Calculations on a P substitutional on N (P_N) (site 1 of 4) in tetragonal HfNbCN [No. 99] (x_P = 25%) with DFT (PBEsol) yield an average DOS within approximately ±0.4 eV of the Fermi level of 0.343 states/eV per atom.

Calculations on the (1 1 0) surface plane of monoclinic Ba₂Ca₃Ag₂ [No. 12] (12.6 Å thick layer) with r2SCAN meta-GGA yield an average nearest-neighbor distance of 3.160 Å, a vertical distance between the film's topmost and bottommost nuclei of 11.38 Å and a shortest interatomic distance of 3.041 Å.

With r2SCAN+D3(BJ), we obtain for SbSeBr [P3m1] a Voigt–Reuss–Hill shear modulus of 13.17 GPa, a polycrystalline Young's modulus (Hill) of 33.44 GPa, a C11 of 62.74 GPa, a C12 of 21.23 GPa, a C13 of 11.09 GPa and a C33 of 27.13 GPa.

With HSE06 hybrid DFT, we obtain for a neutral Sr-on-Ti antisite defect (Sr_Ti) in tetragonal Sr₂TiPd₃As₄ [No. 115] (40-atom supercell) an average DOS within approximately ±0.4 eV of the Fermi level of 0.233 states/eV per atom.

With r2SCAN meta-GGA, we obtain for a Cu substitutional on Mg (Cu_Mg) in trirutile-type magnesium tantalate (on 1 of 4 sublattice sites) an a-axis lattice constant of 4.725 Å, a c-axis length of 9.188 Å, an average distance from the dopant site to its 6 nearest neighbors of 2.103 Å and a change in average atomic volume of 0.007 %.

Calculations on monoclinic Ga₂Al₃BAs₆ [No. 8] with r2SCAN meta-GGA yield an a-axis lattice constant of 20.32 Å, a b-axis length of 3.908 Å, a c-axis length of 6.801 Å, a ρ of 4.433 g/cc, an average nearest-neighbor distance of 2.331 Å and a cell angle beta (conventional cell) of 109.2 deg.

Calculations on a Bi substitutional on Te (Bi_Te) (next to 3 Sc) in trigonal Sc₂GeSb₂Te₇ [No. 164] (on 1 of 21 sublattice sites) with r2SCAN+rVV10 yield an a-axis lattice constant of 4.203 Å, a c-axis length of 23.88 Å, an average distance from the dopant site to its 3 nearest neighbors of 2.923 Å and a change in average atomic volume of -1.147 %.

Calculations on a neutral Se-on-Te antisite defect (Se_Te) (site 4 of 5) in rhombohedral InSb₃SeTe₅ [No. 160] (40 atoms per supercell, pure elements as reference) with rVV10 yield a formation enthalpy of -0.15 eV.

With r2SCAN meta-GGA, we obtain for a (100)-oriented film of Pt₂ZnGa₂ (film thickness ~14 Å, plane indexed on the ordered lattice, In replacing the outermost Ga atoms) an average DOS within approximately ±0.2 eV of the Fermi level of 0.341 states/eV per atom.

With r2SCAN meta-GGA, we obtain for a neutral Au-on-In antisite defect (Au_In) in monoclinic Au₇CuIn₂Sb₂ [No. 12] (24 atoms per supercell, pure elements as reference) a formation enthalpy of 1.01 eV.

Calculations on a neutral Zr-site vacancy (V_Zr) (next to 4 N and 2 O) in monoclinic Zr₅N₅O₂ [No. 12] (36-atom supercell) with r2SCAN+SOC (remark: doubtful: the average over energy may be far from the value at the Fermi level itself, and can even change the other way) yield an average DOS within approximately ±0.4 eV of the Fermi level of 0.146 states/eV per atom.

With HISS, we obtain for hexagonal Fe₆In₂B [No. 189] a calculated band gap of 0.00 eV.

With SevenNet-0+D3(BJ) (machine-learned potential), we obtain for monoclinic InAl₂B₂As₅ [No. 8] a θD from the mean sound velocity of 299.7 K.

Calculations on tetragonal MgLa₂Co₂ [No. 127] with DFT (PBEsol) yield a mean atomic volume of 21.2 Å³/atom.

With BLYP, we obtain for tetragonal GaAl₃As₄ [No. 121] a calculated maximum gap around the Fermi energy of 1.675 eV and a calculated gap between the highest occupied and lowest unoccupied levels of 1.675 eV. Measurements on Ga0.25Al0.75As (alloy, F-43m) find a band gap of 2.0 eV (300 K, indirect, Schottky barrier photoresponse).

With MACE-MPA-0 (machine-learned potential), we obtain for tetragonal Cu₂Ag₄ZnO₈ [No. 139] a Voigt–Reuss–Hill shear modulus of 15.21 GPa, a polycrystalline Young's modulus (Hill) of 43.37 GPa, a maximum zone-centre phonon frequency ω_max of the modelled cell of 529.7 cm^-1 and a Hill-averaged Poisson ratio of 0.426.

With r2SCAN+SOC, we obtain for trigonal LaScPd₂Ga₂ [No. 164] a calculated band gap of 0.00 eV.

With DFT (PBEsol), we obtain for the (100) surface of GdCuS2 [P21/c] (12.5 Å film) an ionization energy of 4.43 eV.

With HISS, we obtain for the (0 0 1) surface plane of monoclinic Ca₂BiF [No. 14] (6.9 Å thick layer) (remark: doubtful: it includes the strain energy of another functional's geometry) a surface energy of 0.40 J/m^2.

Calculations on a Ga substitutional on Sn (Ga_Sn) in tetragonal SnInO₄ [No. 119] (on 1 of 5 sublattice sites) with r2SCAN meta-GGA yield an average DOS within approximately ±0.4 eV of the Fermi level of 1.044 states/eV per atom.

With HSE06 hybrid DFT, we obtain for the (1 1 0) surface plane of tetragonal Ti₄Nb₃ [No. 139] (6.9 Å thick layer) (remark: doubtful: it includes the strain energy of another functional's geometry) a surface energy of 2.06 J/m^2.

Calculations on tetragonal Ti₅Se₄ [No. 87] with HSE03 yield an average DOS within approximately ±0.2 eV of the Fermi level of 0.593 states/eV per atom.

With HSE06 hybrid DFT, we obtain for CsAsH2 [Cm] a calculated direct band gap of 2.741 eV.

With r2SCAN meta-GGA, we obtain for hexagonal TaWCo₄ [No. 186] an a-axis lattice constant of 4.671 Å, a c-axis length of 7.630 Å, a ρ of 13.83 g/cc, an average nearest-neighbor distance of 2.454 Å and a shortest interatomic distance of 2.319 Å.